At the r²SCAN+rVV10 level, one Ne atom in non-crystalline InGaZnO4 (at one cell's bottleneck, in a ring of 2 Ga, 3 In, 1 Zn and 6 O atoms, centred 1.75 Å from the nearest atom of the undisturbed glass, closest contact Ne to O 2.27 Å) (remark: a learned potential made the glass; bonds of the glass change; a lower path may be missing) shows a length of the hop over the barrier of 2.8 Å, a largest net move of an atom of the glass in the hop over the barrier of 1.7 Å, a barrier of that single hop from its shallower side (at coarser settings) of 0.47 eV and a barrier of that single hop from its deeper side (at coarser settings) of 1.06 eV.
According to r²SCAN ΔSCF on r²SCAN+rVV10 geometries, an Al atom (bonded to 3 Cl, and to 3 O of the surface) of intact adsorbed Al2Cl6 on hydroxylated α-Al2O3 (0001) facet with bridge-bonded OH at a surface concentration of 15.3/nm² (coverage 0.73 per nm²) (remark: its lab check passed, but had no case like this; partly dissociated, with a bond stretched by over 18%; its calibration, in a metal, may not carry over) has a core-level Al 2p3/2 binding energy (from the vacuum level of the adsorbate-free surface, calibrated to one measured line) of 79.09 eV.
At the r²SCAN molecular dynamics level, one impact of a neutral 25 eV He atom on bare (100) face of W (incident along the normal, on a line that passes 1.86 Å from W at the top and 1.91 Å from W at the top, slab at 0 K, depths below the host's highest atom, negative above it) (remark: one trajectory, not a mean) shows a kinetic energy of the projectile (at 12.3 fs) of 12.74 eV, a kinetic energy of the projectile (at 14.8 fs) of 16.74 eV, a kinetic energy of the projectile (at 38.7 fs) of 1.27 eV, a kinetic energy of the projectile (at 49.2 fs) of 8.89 eV, a kinetic energy of the projectile (at 91.6 fs) of 6.62 eV and a kinetic energy of the projectile (at 149.1 fs) of 2.79 eV.
According to rev-vdW-DF2, the CH3CH(CH3)CH3* → CH3CH(CH2)CH3* + H* step on Al-terminated D0₂₃-ZrAl3(110) (remark: this method missed its lab check) has an activation barrier from the adsorbed reactant of 1.41 eV and an energy of the transition state relative to the gas-phase reactant of 1.05 eV.
According to BEEF-vdW on rescaled rev-vdW-DF2 geometries, one Hf solute atom at a substitutional site 5.2 Å under the FM Ni(100) surface (remark: the same calculation in rev-vdW-DF2 missed its lab check on pure metals) has a substitution energy (Hf taken from solid Hf, Ni returned to ferromagnetic solid Ni) of -1.21 eV.
According to B3LYP-D4/C-PCM, the first transition state in the aqueous oxidation of the Si-C bond of Si(OH)F2-CH2SiH3 (a cluster model of SiC or SiCO) by H2O2 with F⁻ (3 further explicit waters, etchant at 1 mol/L, its parts already together, multistep oxidation; at this point: Si-F forms) has a Si-C distance (bond to the leaving group) of 1.843 Å, a magnitude of the imaginary frequency of 153 cm-1, a Si-F distance (forming bond) of 2.335 Å and an angle between the forming bond and the bond to the leaving group of 83 degrees.
At the RPBE//rev-vdW-DF2 level, Si(CH3)3(N(C(CH3)(NCH3))(CH3))* dissociation to Me-amd* and Si(CH3)3* on a cobalt (0001) surface (Me-amd: N,N'-dimethylacetamidinate) (remark: not checked against measurements) shows a reaction energy (each species adsorbed separately) of -0.95 eV.
According to HSE06 ΔSCF on r²SCAN+rVV10 geometries, a C atom (bonded to 2 H and 2 C; one of 2 alike) of intact adsorbed BuPO3H2 on OH-terminated m-ZrO2(-111) (4.5 bridging OH nm⁻²) (coverage 0.75 per nm²) (remark: not checked against measurements; at best metastable, as a reacted form is lower) has a core-level C 1s binding-energy shift (relative to C bonded to 2 H and 2 C in gaseous BuPO3H2, a mean over 2 such atoms) of -0.61 eV.
At the PBE0-D3(BJ)//ωB97X-D3(BJ) level, the process SeCl(NiPr2)(g) + e⁻ → Se(NiPr2)(g) + Cl⁺(g) + 2e⁻ (remark: not checked against measurements) shows a thermochemical threshold energy at 0 K of 15.51 eV.
At the r²SCAN+rVV10 level, a neutral Sb atom on N's site in H-covered AlN(000-1) (H on three top atoms in four, 1.00 nm² cell) (remark: includes a rearrangement of the surface; charges from the smooth valence density) shows a Bader charge of the Sb atom (in the top atomic layer (a covered site)) of -0.96 e, a Bader charge of the Sb atom (in the top atomic layer (a threefold site)) of -1.88 e, a Bader charge of the Sb atom (in the third atomic layer) of -2.06 e and a Bader charge of the Sb atom (in the fifth atomic layer) of -2.06 e.
According to HSE06 on r²SCAN geometries, helium interstitial at the Lomer edge dislocation in cubic carbon (No. 227) (Burgers vector 1/2⟨110⟩, line along ⟨110⟩, glide plane (001), core structure: 5/7 ring, one defect per 10.1 Å of line) (remark: the same calculation in r2SCAN missed its lab check in Si; the crystal between the cell's cores is strongly sheared) has a binding energy to the dislocation (positive if they attract, charge 0) of 3.42 eV.
According to HSE06, Ag on Sn's site in rutile SnO2 (P42/mnm) (charge 0, spin 1/2, about C2h symmetry, nucleus: O with 2 Sn at 2.02 Å and 1 Ag at 2.17 Å, 2.17 Å from the atom with the most spin, mean of 2 alike) has a net p spin on the atom (in its PAW sphere) of 0.202 electrons.
According to HSE06 on r²SCAN geometries, an O atom (bonded to 1 Ga and 2 Zn; 1.68 Å from the defect) at an O vacancy (charge +2; the missing O was bonded to 2 Ga and 1 Zn; nearest metals Zn at 1.5 Å, Ga at 2.1 Å, Ga at 2.9 Å, Zn at 3.1 Å and Ga at 3.3 Å) in Ga-Zn-O in the amorphous phase (Ga:Zn at. ratio 1:1) (remark: such values missed their lab check; a learned potential made the glass; includes a lasting rearrangement of the glass) has a quadrupole coupling C_Q of ¹⁷O of 4.72 MHz.
At the r²SCAN+rVV10 on r²SCAN geometries level, cleavage fracture on (110) planes in tetragonal vanadium trialuminide (No. 139) (D022 structure, cut between atomic planes 1.32 Å apart, with Al outermost on one side and V and Al on the other) (remark: not checked against measurements; r2SCAN probably overstates the clean faces' magnetism) shows a relaxed work of separation (both faces together, in the 1×1 cell) of 4.33 J/m², a rigid work of separation (both faces together, unrelaxed) of 4.50 J/m² and a peak traction (in rigid separation, estimated at r2SCAN's peak opening) of 30.6 GPa.
According to LAK on r²SCAN geometries, an O atom (bonded to 2 Ga and 1 Zn at 1.83 to 1.99 Å) in non-crystalline In–Ga–Zn oxide with [In]:[Ga]:[Zn] = 1:4:1 (defect-free, quenched sample 6) (remark: such values missed their lab check; a learned potential made the glass) has a quadrupole coupling C_Q of ¹⁷O of 5.29 MHz.
At the optB86b-vdW on r²SCAN geometries level, vacancy-mediated Y diffusion in hexagonal zirconium diboride (No. 191) (on Zr's site, paired with a vacancy of Zr) (remark: not checked against measurements; may not be converged with the cell's size) shows a solute-vacancy binding energy (positive if they attract) of -0.15 eV.
At the r²SCAN on r²SCAN+rVV10 geometries level, a Cl atom (in Cl3Zr; bonded to Zr; one of 3 alike) of the adsorbed product of the step Si-H* + ZrCl4 → Si-ZrCl3* + HCl on H-terminated Si0.5Ge0.5(100)-(2×1) (one H per dimer atom) (coverage 0.82 per nm²) (remark: one random arrangement of the alloy; the product may have lower forms) shows a Bader charge of Cl (ground state) of -0.61 e, a Bader charge of Cl (with the core hole, counting its charge) of 0.06 e, an adsorbate's gain of Bader electrons with the core hole (which overstates the charge transfer) of 0.32 and a range of the initial-state Cl 2p3/2 shifts over the like atoms (highest less lowest) of 0.06 eV.
At the optB88-vdW//rev-vdW-DF2 level, HCHO* dissociation to HCO* and H* on the Ru(0001) surface with 1.9 preadsorbed EtCp ligands per nm² (1.59 nm² cell) (remark: the same calculation in rev-vdW-DF2 missed its lab check on clean surfaces' barriers; any barrier to entering the layer is left out) shows an energy of the transition state relative to the gas-phase reactant of -1.22 eV.
According to r²SCAN with a full core hole, an O atom (neighbours Ga at 1.84 Å (which has 4 O), Ga at 1.85 Å (4 O), In at 2.20 Å (6 O)) in In-Ga-O in the amorphous phase (In:Ga at. ratio 1:1) (defect-free, quenched sample 6, 1 eV broadening, energy scale calibrated to ZnO's measured peak) (remark: such values missed their lab check; a learned potential made the glass) has an onset of the O K-edge absorption (where the cross-section reaches 0.25 Mb) of 532.47 eV, a centroid of the O K-edge absorption (over 528 to 548 eV) of 538.74 eV, a peak energy of the O K-edge absorption (1st of 4 peaks) of 534.4 eV, a peak energy of the O K-edge absorption (2nd of 4 peaks) of 536.8 eV, a peak energy of the O K-edge absorption (3rd of 4 peaks) of 538.5 eV and a peak energy of the O K-edge absorption (4th of 4 peaks) of 543.3 eV.
According to ωB97M-V/SMD//B3LYP-D4 with no outer waters, [Hf(OH)2(H2O)6]²⁺ + C9H7NO = [Hf(C9H6NO)(OH)(H2O)5]²⁺ + 2 H2O (aqueous) (ligand, in any protonation state: 8-hydroxyquinolinate) (remark: not checked against measurements, and ωB97M-V/SMD's mean absolute error on binding constants is 9.3 log units) has a log10 of the equilibrium constant at 25 °C of 6.8 and a standard Gibbs energy of reaction at 25 °C of -39.0 kJ/mol.
According to LAK on r²SCAN geometries, an O atom (bonded to 1 In, 1 Ga and 2 Zn at 1.85 to 2.17 Å) (the higher in coupling of 2 such) in non-crystalline In–Ga–Zn oxide with [In]:[Ga]:[Zn] = 5:1:3 (defect-free, quenched sample 5) (remark: such values missed their lab check; a learned potential made the glass) has a quadrupole coupling C_Q of ¹⁷O of -2.02 MHz.
According to PBE0-D3(BJ)/SMD//B3LYP-D4 with no outer waters, the aqueous conversion of [V(C2H5O7P2)(OH)(H2O)3]⁻ (octahedral, triplet, ligand bound by 2 phosphoryl O, protonated at alcohol O and phosphoryl O) to [V(C2H5O7P2)(OH)(H2O)2]⁻ (octahedral, triplet, ligand bound by 3 phosphoryl O, protonated at alcohol O and phosphoryl O) (balanced by liquid water; ligand, in any protonation state: 1-hydroxyethane-1,1-diphosphonate) (remark: not checked against measurements) has a standard Gibbs energy change at 25 °C of 6.3 kJ/mol.
At the transition-state theory on r²SCAN+rVV10 level, the reaction NMe2* + H* → HNMe2 (ligand's removal by adsorbed hydrogen; following HNMe2 → NMe2* + H*) on bare Pt(111) (1.07 nm² cell) (remark: not checked against measurements; its electronic state is in doubt; the products lie above the transition state) shows a log10 of the rate constant of crossing the barrier in s⁻¹ (100 °C) of 5.1, a log10 of the rate constant of crossing the barrier in s⁻¹ (200 °C) of 6.9, a log10 of the rate constant of crossing the barrier in s⁻¹ (300 °C) of 8.1 and a log10 of the rate constant of crossing the barrier in s⁻¹ (400 °C) of 8.9.
According to binary-encounter-Bethe (BEB) theory on G0W0 levels//ωB97X-D3(BJ), gaseous SiMe2(NHMe) (name: dimethyl(methylamido)silicon) (remark: this method missed its lab check) has a peak total electron-impact ionization cross section of 16.1 Å².